According to r2SCAN+rVV10, one N2 molecule in OSG network (SiCOH) of composition Si₃₀C₁₀O₅₅H₃₀ with a third as many CH3 groups as silicon atoms (bottleneck geometry for a single cell: centre to nearest atom of the empty glass 0.53 Å, shortest guest–glass separation N···H 2.46 Å) (remark: not checked against measurements; the glass is a bond-switching model) has a gas permeation barrier, taken as the maximum insertion energy along the easiest path through the glass with respect to the free gas of 0.56 eV, a diffusion energy barrier ΔE_diff (top of the easiest pathway through the glass, with the lowest-energy site as zero) of 0.81 eV and a zero-point contribution to the permeation barrier of 0.04 eV.
At the HSE06 on r2SCAN+rVV10 geometries level, wurtzite GaN alloyed with Ca and Zr at 8.33% and 8.33% of the cation sites, respectively ((0001) film, +2% epitaxial strain, one Ga₄₀Ca₄Zr₄N₄₈ SQS supercell) (remark: this method missed its lab check) shows a calculated VBM–CBM gap (counting any defect levels) of 2.75 eV.
At the transition-state theory on rev-vdW-DF2//r2SCAN+rVV10 level, the reaction HfCpCl3 → Hf(C5H5)Cl2* + Cl* (HfCpCl3 = trichloro(cyclopentadienyl)hafnium) at a full inhibitor layer of butanethiol (bound by BuSH → C4H9S* + ½ H2; 6.1 per nm²), less one molecule per cell, on clean Cu(111) surface (cell footprint 1.48 nm², gas pressure set to 10 Pa) (remark: not checked against measurements; with estimated vibrations) shows a log10 of the surface reaction rate constant relative to the adsorbed state, k in s⁻¹, T = 250 °C of -14.7.
At the optB88-vdW//rev-vdW-DF2 level, the reaction AlH2(Cp)* → AlH2* + (Cp)* on Al-terminated θ-CuAl2(001) (remark: this method puts whole depositions too far uphill) shows a surface reaction energy ΔE, each adsorbate in its own cell of -0.13 eV.
At the r2SCAN molecular dynamics level, the recoil ejection of N from the surface of bare GaN(101̄0) slab (kick 50° from the outward normal at a random open azimuth to the N atom, which has 3 N-Ga bonds to the surface and is outermost, 0.99 nm² cell at 0 K) (remark: not checked against measurements; it probably has to squeeze past another atom) shows a recoil energy threshold of 8.22 eV and a recoil threshold in units of the frozen-atom removal energy of 1.19.
At the hybrid DFT (HSE06) level, In₄NiLa (Cmcm) (DFT-r2SCAN optimised structure, a0 < c0 < b0) shows a ballistic-limit conductance per cross-sectional area, current crossing the (001) plane of 0.397 ×10¹⁵ S/m², a ballistic-limit conductance per cross-sectional area, current crossing the (100) plane of 0.442 ×10¹⁵ S/m², a ballistic-limit conductance per cross-sectional area, current crossing the (010) plane of 0.298 ×10¹⁵ S/m², a ballistic-limit conductance per cross-sectional area, current crossing the (110) plane of 0.433 ×10¹⁵ S/m², a ballistic-limit conductance per cross-sectional area, current crossing the (101) plane of 0.424 ×10¹⁵ S/m² and a ballistic-limit conductance per cross-sectional area, current crossing the (011) plane of 0.379 ×10¹⁵ S/m².
At the r2SCAN ΔSCF on r2SCAN+rVV10 geometries level, an N atom (in C9H24HfN3; bonded to 2 C and Hf; one of 2 alike) of the adsorbed product of the step O-H* + Hf(NEtMe)4 → O-Hf(NEtMe)3* + HNEtMe on SiO₂ (amorphous, 4.1 surface OH per nm²) (areal coverage of 0.69 per square nanometer) (remark: not checked against measurements; one small patch, and a learned potential made the glass; the surface is metastable, as it has a lower form; the product may have lower forms) shows a change in N 1s binding energy from its value for N bonded to 2 C and one Hf in tetrakis(ethylmethylamido)hafnium(IV) vapour of 0.54 eV, a N 1s BE shift due to initial-state effects, relative to N coordinated by 2 C and Hf in gas-phase TEMAH of 1.00 eV and a N 1s final-state shift vs. N bonded to 2 C and Hf in TEMAHf vapor of -0.46 eV.
According to B2GP-PLYP-D3(BJ)//ωB97X-D3(BJ), the gas-phase dissociative ionization e⁻ + SbMe2(iPr) → SbMe(iPr) + CH3⁺ + 2 e⁻ (remark: not checked against measurements) has a reaction threshold energy from thermochemistry at 0 K of 12.25 eV.
According to rev-vdW-DF2//r2SCAN+rVV10, the removal of one surface atom as Al(g) on F adsorbed on clean Al(111), coverage 21.8 nm⁻² (cell area 0.83 nm²) (remark: not checked against measurements; a rebuilt layer, which a real surface needn't reach; an upper bound) has a lowest-energy removal cost among the sites examined, any ligands taken off the surface of 4.35 eV.
According to HSE06 on r2SCAN+rVV10 geometries, the (100)-oriented 180° domain wall in tetragonal PbTiO₃ (remark: not checked against measurements) has a calculated VBM–CBM gap (of a single domain, on the supercell's k-mesh) of 2.92 eV, a calculated VBM–CBM gap (with the walls, on the supercell's k-mesh) of 2.91 eV, a valence-band edge shift with respect to the single domain of -0.04 eV and a ΔE_CBM (vs. single domain) of -0.05 eV.
According to DFT (PBEsol), 4H-carborundum (4H structure, k site of the C sublattice) has a C-Si bond length (4 nearest Si atoms) of 1.89 angstrom and a harmonic carbon–silicon stretch constant for the 4 closest silicon atoms of 10.2 eV/Å².
According to ωB97M(2)//PBE0-D3(BJ), the gas-phase reaction SnMe3Et → SnHMe3 + C2H4 (remark: not checked against measurements) has a one-step activation enthalpy at 298 K of 336.3 kJ mol⁻¹.